{"formula": "orthorhombic Sb₂S₃", "case": "Er_Sb, on the 4c site with 5 S neighbours at a mean 2.70 Å", "xc": "DD-RSH-CAM", "nearest-neighbour Er–S distance, charge state +2 [Å]": 2.69, "Δr(Er) from the lattice site, q = +2 [Å]": 0.88, "nearest-neighbour Er–S distance, charge state 0 [Å]": 2.75, "Δr(Er) from the lattice site, q = 0 [Å]": 0.43, "nearest-neighbour Er–S distance, charge state -2 [Å]": 2.75, "Δr(Er) from the lattice site, q = -2 [Å]": 0.42}